compound; system; theory; remark; Hf-C distance in the transition state (breaking bond) [Å]; C-H distance in the transition state (forming bond) [Å]; magnitude of the transition state's imaginary frequency (rigid slab) [cm-1]; net Bader charge on the adsorbate in the transition state [e]; zero-point correction to the forward barrier [eV]
the reaction Hf(CH3)* + H* → Hf* + CH4* on Si-terminated HfSi(210) (axes b < c < a); -; rev-vdW-DF2; "the saddle is only one stage's, and another may be higher; DFT didn't follow the whole path"; 2.27; 1.48; 1132; 0.48; -0.02
reaction Hf(MeCp)(NH)* + H* → Hf(NH)* + MeCpH* on Hf/N-terminated HfN(100); MeCpH: 1-methylcyclopentadiene; rev-vdW-DF2; "the saddle is only one stage's, and another may be higher; a lower path, on which other bonds change too, may exist; DFT didn't follow the whole path"; 3.28; 1.12; 48; -1.26; 0.03